Simulation summary

1. titanium-containing Σ = 5 (001) twist boundary in face-centred cubic Ir, substituting for Ir, 1.35 solute atoms per nm²: r²SCAN shortest titanium-iridium distance 2.61 Å, Bader charge on the titanium solute 1.62 e, expansion normal to the boundary relative to the clean boundary 0.00 Å